Calculated properties

Formula & Symmetry & Theory & Heat of formation [eV per atom] \\
\hline
KVTeO6 & Ima2 & r²SCAN+U & -1.85 \\
Cs4Zr6SbTe11 & Pm & DFT-r2SCAN & -1.14 \\
In(TeO3)Br & P21/c & HSE06+D3 & -1.22 \\
YBO3 & R-3c & DFT-r2SCAN & -3.35 \\